Computed values

heavily doped InSb (F-43m) with 3.12% substitution of In by Ga ([Ga] = 4.5×10²⁰ cm⁻³), neutral dopants in a periodic supercell, lattice constants fixed at the undoped r2SCAN+rVV10 values, without SOC by r2SCAN (remark: the same calculation in HSE06 missed its lab check) => computed change in E_g with doping (host-like valence edge to host-like conduction edge) -0.041 eV
InGaZnO4 (R3m) with Ta on 11.1% of the Ga sites (1.4×10²¹ cm⁻³), crystal with Ga and Zn in separate layers, periodic array of neutral dopants, at the undoped r2SCAN lattice, site symmetry m, no spin-orbit coupling by LAK on r2SCAN geometries (remark: the same calculation in HSE06 missed its lab check; another form is close in energy, and other methods may prefer it) => computed change in E_g with doping (host-like valence edge to host-like conduction edge) 0.098 eV